Crystal  Symmetry  Method  Direct absorption edge (α = 1 μm⁻¹) [eV]  Calculated absorption onset energy minus bandgap [eV]  Direct absorption edge (α = 10 μm⁻¹) [eV]  α at 589 nm (direct transitions only) [per μm]  Maximum theoretical PV efficiency for a 0.5-micrometer-thick absorber (direct absorption only) [%]
Sn2OF2  C2/m  r²SCAN+rVV10 shifted to the HSE06 gap  3.44  0.32  3.54  0.00  1.4
NaY2US6  R3  r²SCAN+rVV10 shifted to the HSE06 gap  3.07  0.24  3.67  0.00  3.0
SrBiO2F  P21/m  r²SCAN shifted to the HSE06 gap  4.26  0.50  4.30  0.00  0.0
Li2RaSe2  I4/mmm  r²SCAN shifted to the HSE06 gap  3.17  0.33  3.97  0.00  2.7
Al4SnS7  Pmn21  r²SCAN shifted to the HSE06 gap  3.98  0.11  4.18  0.00  0.0
C11H9CuN2O6P  P-1  r²SCAN+rVV10 shifted to the HSE06 gap  4.13  0.50  4.41  0.00  0.2
ZnGa2GeN4  I-42m  r²SCAN shifted to the HSE06 gap  3.06  0.06  4.05  0.00  4.0
C10H11N3O3  P-1  r²SCAN+rVV10 shifted to the HSE06 gap  3.34  0.10  3.43  0.00  2.0